hydroxylated α-cristobalite SiO2(101) (single silanols, 4.9 OH/nm²), reaction Si-O-H* + SiH3(NiPr2) → Si-O-SiH3* + HNiPr2 (next cycle's ligand exchange; following O-H* + SiCl4 → O-SiCl3* + HCl and then O-SiCl3* + H2O → O-SiCl2(OH)* + HCl and then O-SiCl2(OH)* + H2O → O-SiCl(OH)2* + HCl and then O-SiCl(OH)2* + H2O → O-Si(OH)3* + HCl; the grafted Si is bonded to one O of the surface), simulation box cross-sectional area: 1.63 nm2 by rev-vdW-DF2//r²SCAN+rVV10 (remark: r2SCAN+rVV10 missed its lab check on barriers; a higher saddle may lie on the way; a lower path may exist; the saddle covers only part of the step) → Ea (from the adsorbed state) 0.35 eV, transition-state energy relative to the separated reactants -0.51 eV, overall activation energy (maximum energy increase from any state to any later state, including desorption) 0.35 eV
H-terminated Ge(001)-(2×1) except at the reaction site, reaction H* + Cl* → HCl(g) (recombinative desorption) at neighbouring atoms of two dimers in one row (Ge-H and Sn-Cl), slab model with a 2.56 nm² lateral cell by HSE06-D3(BJ)//r²SCAN+rVV10 with a ωB97M-V cluster correction (remark: r2SCAN+rVV10 missed its lab check on barriers; no saddle was found) → activation energy 2.25 eV
hydroxylated monoclinic HfO2(001), with 7.6 bridging OH per nm², reaction O-H* + O-SiCl3* → (O)2SiCl2* + HCl (later ligand exchange; following O-H* + SiCl4 → O-SiCl3* + HCl; the grafted Si is bonded to two O and one OH of the surface), simulation box cross-sectional area: 1.06 nm2 by r²SCAN+rVV10 (remark: this method missed its lab check on barriers; the forward barrier counts from a state in which a bond has already changed) → activation energy barrier relative to an intermediate state 0.91 eV, barrier for the reverse step from an intermediate 0.93 eV, overall activation energy (maximum energy increase from any state to any later state, including desorption) 1.11 eV
wurtzite ZnO(10-10) surface, hydroxylated to 3.0 terminal OH nm⁻² and 3.0 bridging OH nm⁻², with 3.0 H2O nm⁻², reaction O-H* + GaMe3 → O-GaMe2* + CH4 (first ligand exchange), slab model with a 1.34 nm² lateral cell by rev-vdW-DF2//r²SCAN+rVV10 (remark: r2SCAN+rVV10 missed its lab check on barriers) → activation barrier from the adsorbed state 0.62 eV, transition-state energy relative to the separated reactants -0.13 eV, reverse barrier from the adsorbed products 1.95 eV, overall activation energy, largest rise from any state to a later one, with desorption included 0.62 eV
bare α-Al2O3(0001), reaction Ta(NMe2)5 → Ta(NMe2)4* + NMe2* (dissociative adsorption), simulation box cross-sectional area: 1.37 nm2 by RPBE//r²SCAN+rVV10 (remark: r2SCAN+rVV10 missed its lab check on barriers) → Ea (from the adsorbed state) 0.53 eV, transition-state energy relative to the separated reactants 0.77 eV, ΔE‡_rev 1.94 eV, overall energy barrier (largest rise from any state to a subsequent one) 0.77 eV
Si(100)-(2×1), with one Br on each dimer atom, etch step (*Si)2SiBr2 + HF(g) → (*Si)SiBr2F + *SiH (HF breaking the Si-Si back bond; once the site has reacted with 1 Br2), 1.18 nm² cell by r²SCAN+rVV10 (remark: this method missed its lab check on barriers; includes the strain of a crowded layer; one ligand starts as a bridge to another atom) → energy barrier from the adsorbed reactants to the transition state 1.73 eV, transition-state energy relative to the separated reactants 1.52 eV, ΔE‡_rev 2.27 eV
Ge/Si(001)-2×1 with its top layer made of Ge and nothing else adsorbed, reaction SnH2* → SnH* + H* (decomposition of an adsorbed fragment; the group's H moves to a surface Ge atom that is bonded to its site) bridging neighbouring atoms of two dimers in one row (Ge and Ge), simulation box cross-sectional area: 2.36 nm2 by r²SCAN+rVV10 (remark: this method missed its lab check on barriers; the reference surface relaxed to a lower form) → activation energy 0.53 eV, ΔE‡_rev 0.87 eV
β-Si3N4(0001) with respective NH2 and NH surface densities of 6.0 and 6.0 nm⁻², reaction N-Zr(NMe2)3* + NH3 + NH3 → N-Zr(NH2)(NMe2)2* + HNMe2 + NH3 (co-reactant's ligand exchange; following N-H* + Zr(NMe2)4 → N-Zr(NMe2)3* + HNMe2; the grafted Zr is bonded to one NH and one NH2 of the surface), simulation box cross-sectional area: 1.50 nm2 by r²SCAN+rVV10 (remark: this method missed its lab check on barriers) → Ea (from the adsorbed state) 0.92 eV, transition-state energy relative to the separated reactants -0.06 eV, reverse barrier from the adsorbed products 0.70 eV, overall activation energy (maximum energy increase from any state to any later state, including desorption) 1.25 eV
fivefold-coordinated site on GaF3(01-12), ligand transfer F* + AlCl(CH3)2 → Cl* + AlF(CH3)2, which hands Cl to a top Ga atom (originally bonded to 5 F; already with 1 Cl in place of as many F), periodic surface cell, 2.01 nm² in area by rev-vdW-DF2//r²SCAN+rVV10 (remark: r2SCAN+rVV10 missed its lab check on barriers; a higher saddle may lie on the way; no saddle was found; other bonds change too; the ligand ends on another atom) → reaction barrier with respect to the path's starting point 1.44 eV
fluorine-terminated rutile SnO2(110) at 9.3 F nm⁻², ligand transfer F* + Hhfac → hfac* + HF, which hands hfac to a top Sn atom (originally bonded to 5 O and 1 F), periodic surface cell, 1.29 nm² in area by HSE06-D3(BJ)//r²SCAN+rVV10 (remark: r2SCAN+rVV10 missed its lab check on barriers; a lower path may exist; sensitive to the slab's thickness) → intrinsic activation energy (relative to the adsorbed reactant) 1.05 eV, transition-state energy relative to the separated reactants 0.52 eV, reverse barrier from the adsorbed products 0.35 eV
Ti(0001) with 3.4 I/nm² on the terrace, etch step *TiI + *I → TiI2(g) (the Ti is an adatom, and takes I from the terrace), periodic surface cell, 1.19 nm² in area by rev-vdW-DF2//r²SCAN+rVV10 (remark: not checked against measurements; its electronic state is in doubt; r2SCAN+rVV10's magnetism here may be an artefact; the saddle may be that of another motion) → activation energy -0.06 eV
mono-H-terminated Ge(100)-(2×1) (one H bonded to each dimer atom), etch step (*Ge)2(*GeH)GeCl + Cl(g) → (*Ge)2GeCl2 + *GeH• (Cl• breaking the Ge-Ge dimer bond), periodic surface cell, 1.28 nm² in area by rev-vdW-DF2//r²SCAN+rVV10 (remark: r2SCAN+rVV10 missed its lab check on barriers; a barrierless path may exist; a lower path may exist; its electronic state is in doubt; semilocal DFT tends to lower or remove radicals' barriers; the etchant has already bound at the start; the saddle may be that of another motion) → energy barrier referenced to an intermediate 0.14 eV, overall barrier (largest rise from any state to a later one) 0.14 eV
fluorinated In2O3(111) surface of the bixbyite phase at a F coverage of 3.4 nm⁻², ligand transfer F* + AlCl(CH3)2 → Cl* + AlF(CH3)2, which hands Cl to a top In atom (originally bonded to 3 O and 3 F), periodic surface cell, 1.78 nm² in area by r²SCAN+rVV10 (remark: this method missed its lab check on barriers; a higher saddle may lie on the way; a lower path may exist; the reagent may bind far more strongly at the surface's O; the saddle may be that of another motion) → intrinsic activation energy (relative to the adsorbed reactant) 1.34 eV
clean InAs(001) with the β2(2×4) reconstruction, reaction Al(CH3)3(g) → Al(CH3)2* + CH3* (dissociative adsorption) at the two atoms of one dimer (bare As and bare As), dimer in the top layer, surface cell of 2.96 nm² by rev-vdW-DF2//r²SCAN+rVV10 (remark: r2SCAN+rVV10 missed its lab check on barriers) → activation barrier from the adsorbed state 1.20 eV, transition-state energy relative to the separated reactants 0.47 eV, backward reaction barrier 0.53 eV, overall energy barrier (largest rise from any state to a later one) 1.20 eV
CaMgSi2O6 in the amorphous state, reaction Ca-O + H2 → Ca-H + H-O of one molecule with one Ca-O bond, typical Ca–O bond of 2.47 Å, with 5 O around the attacked Ca and 1 Si, 2 Mg and 1 Ca on the leaving O, at angles of 92°, 97° and 117° to the bond by PBE0-D3(BJ) on r²SCAN+rVV10 geometries (remark: barely checked against measurements; a learned potential made the glass; other bonds change too; probably about 0.2 eV too low, to judge by coupled cluster on molecules; the search is unsure in glasses with a metal) → reaction barrier measured from the molecule's most stable state beside the bond 2.66 eV
hydroxylated (0001) slab of hexagonal La2O3 bearing 10.0 OH per square nanometer of surface, reaction O-TaCl4* + H2O → O-TaCl3(OH)* + HCl (co-reactant's ligand exchange; following O-H* + TaCl5 → O-TaCl4* + HCl; the grafted Ta is bonded to two O of the surface; one surface proton has also moved), slab model with a 1.20 nm² lateral cell by ωB97M-V//r²SCAN+rVV10 (remark: r2SCAN+rVV10 missed its lab check on barriers; a lower path may exist; the saddle may be that of another motion) → activation barrier from the adsorbed state 0.75 eV, transition-state energy relative to the separated reactants -0.02 eV, reverse barrier (from the adsorbed state) 0.80 eV, overall activation energy, largest rise from any state to a later one, with desorption included 1.09 eV
As2Se3 in the amorphous state, reaction Se-Se + H2O → Se-OH + H-Se of one molecule with one Se-Se bond, at the bond with the most stable TS found by r²SCAN on r²SCAN+rVV10 geometries (remark: barely checked against measurements; a learned potential made the glass; probably about 0.2 eV too low, to judge by coupled cluster on molecules) → reaction barrier measured from the molecule's most stable state beside the bond 1.37 eV
otherwise clean GaN(10-10), reaction NH3(g) + CH3* → NH2* + CH4(g) (exchange with a surface group; the molecule's H atom bonds to the surface group's C atom, and the rest of the molecule stays on the surface) at a surface B atom next to N, a neighbouring N bears H, 1.32 nm² cell by r²SCAN+rVV10 (remark: not checked against measurements) → activation barrier from the adsorbed state 1.91 eV, transition-state energy relative to the separated reactants 0.24 eV, reverse barrier from the adsorbed products 1.25 eV
Cu(111) clean surface, reaction SiH3* → SiH2* + H* (further dissociation; following SiH4 → SiH3* + H*; the grafted Si is bonded to three Cu of the surface), slab model with a 0.88 nm² lateral cell by r²SCAN+rVV10 (remark: not checked against measurements) → activation energy 0.28 eV, backward reaction barrier 0.15 eV
La2Si2O7 in the amorphous state, reaction Si-O + NH3 → Si-NH2 + H-O of one molecule with one Si-O bond, reaction at Si in 4-fold O coordination, cleaving a representative 1.61 Å bond to O that is linked to 1 Si and 2 La at 95° and 139° to the cleaved bond by rev-vdW-DF2 on r²SCAN+rVV10 geometries (remark: barely checked against measurements; a learned potential made the glass; other bonds change too; probably about 0.2 eV too low, to judge by coupled cluster on molecules; the search is unsure in glasses with a metal; includes the molecule's move from another atom, where it may react more easily; the attacked bond doesn't fully break) → reaction barrier measured from the molecule's most stable state beside the bond 2.02 eV
clean InP(110), reaction Sb(CH3)3(g) → Sb(CH3)2* + CH3* (dissociative adsorption; Sb(CH3)2 goes to the P atom and CH3 to the In atom) at two top atoms that face each other across a trough (bare In and bare P), 1.47 nm² cell by RPBE//r²SCAN+rVV10 (remark: r2SCAN+rVV10 missed its lab check on barriers) → Ea (from the adsorbed state) 1.42 eV, transition-state energy relative to the separated reactants 1.20 eV, ΔE‡_rev 0.89 eV